Computed values

PBE predicts that ZrBH (R-3m) has an incompressibility of 184 GPa. r2SCAN predicts that CeYCo6B4 (P6/mmm) has an incompressibility of 212 GPa. r2SCAN predicts that Pt2NaK3C4 (P63mc, hexagonal) has an incompressibility of 46 GPa. r2SCAN gives YGdB8 (Cmmm, orthorhombic) an incompressibility of 182 GPa. r2SCAN predicts that PtLaBH (P4/nmm, tetragonal) has an incompressibility of 116 GPa. r²SCAN+rVV10 predicts that sodium oxalate (Na2C2O4) (P21/c, monoclinic) has an incompressibility of 47 GPa. r²SCAN+rVV10 gives RbMnTe2 (I-4m2) an incompressibility of 25 GPa. PBE predicts that Ti7O6N3 (P-6, hexagonal) (spin-unpolarized) has an incompressibility of 223 GPa. r²SCAN+U gives Mg2MnO4 (Cmmm) an incompressibility of 134 GPa. PBE predicts that WReB4 (P-6m2) has an incompressibility of 324 GPa. PBE predicts that vanadium(III) oxyfluoride (VOF) (P213, cubic) has an incompressibility of 173 GPa. r2SCAN gives NbScB3 (Cmcm, orthorhombic) an incompressibility of 230 GPa. r2SCAN predicts that AuBiNa2O4 (P-1, triclinic) has an incompressibility of 41 GPa. r2SCAN predicts that TcTi4Si2B (Ima2, orthorhombic) has an incompressibility of 183 GPa. r2SCAN predicts that RhRuScSb (F-43m, cubic) has an incompressibility of 180 GPa. r²SCAN+rVV10 predicts that PbTl2Te2 (R-3m, rhombohedral) has an incompressibility of 29 GPa.